First-principles data

Q: What does DFT (r2SCAN) give for orthorhombic Ce2Ni2Sn (space group Immm)?
A: The Ce-projected spin moment magnitude from a calculation with spin-orbit coupling is 0.91 μB, the Ni-projected spin moment magnitude from a calculation with spin-orbit coupling is 0.16 μB and the net spin magnetic moment including spin–orbit interaction is 1.95 μB per formula unit.